Crystal, Symmetry, Case, Functional, Remark, Computed bandgap [eV]
AlGa2P3(010), No. 44, 11.7 Å thick film, PBE0@PBE, -, 2.5
ordered CuInS0.5TeSe0.5, No. 1, -, PBE+D3, doubtful: the gap is so narrow that the bands may be crossed or inverted, 0.0
Ti2HfN3(001), No. 71, 13.9 Å thick film, DFT (PBE), -, 0.0
BiSb5Te9, No. 8, "free-standing 2D crystal, 2L", HSEsol, -, 0.7